- ZnGa2SnP4 in I-42m, temperature: 500: DFT (r2SCAN) LTC in the direction of easiest heat flow at 500 K from the phonon Boltzmann equation at the r2SCAN level 27.26 W m⁻¹ K⁻¹, isotopically pure average lattice thermal conductivity at 500 K (r2SCAN, BTE) 28.76 W m⁻¹ K⁻¹, relative weight of four-phonon processes in the scattering of heat-conducting phonons at 500 K (r2SCAN Boltzmann transport) 22.4 %, Λ50 at 500 K (phonon BTE, r2SCAN) 273.9 nm, lattice contribution to the thermal conductivity along a at 500 K (Boltzmann transport, r2SCAN functional) 27.26 W m⁻¹ K⁻¹, κ_lat,b (500 K, BTE, r2SCAN) 27.26 W m⁻¹ K⁻¹
- ZnGa2GeN4 in Pmn21, temperature: 500: DFT (r2SCAN) LTC in the direction of easiest heat flow at 500 K from the phonon Boltzmann equation at the r2SCAN level 48.98 W m⁻¹ K⁻¹, isotopically pure average lattice thermal conductivity at 500 K (r2SCAN, BTE) 49.71 W m⁻¹ K⁻¹, relative weight of four-phonon processes in the scattering of heat-conducting phonons at 500 K (r2SCAN Boltzmann transport) 6.7 %, Λ50 at 500 K (phonon BTE, r2SCAN) 280.6 nm, lattice contribution to the thermal conductivity along a at 500 K (Boltzmann transport, r2SCAN functional) 46.47 W m⁻¹ K⁻¹, κ_lat,b (500 K, BTE, r2SCAN) 46.87 W m⁻¹ K⁻¹